Task: estimate the DFT-r2SCAN result for Li5Sc4TiRh4TlSn5 in I-4.
Answer: formation energy -0.69 eV atom⁻¹

Task: estimate the phonons alone in r2SCAN, at 300 K result for MgCu6Zn5 in P-3m1.
Answer: electron mean free path λ at 300 K (r2SCAN) 16.2 nm